## Pd diffusion in Rh (bulk)
PBEsol results
remark: the same calculation in r2SCAN missed its lab check
energy of substitutional Pd above the most favourable Pd configuration there: 0.00 eV
substitutional palladium–rhodium vacancy pair energy relative to the most stable palladium state there: 1.94 eV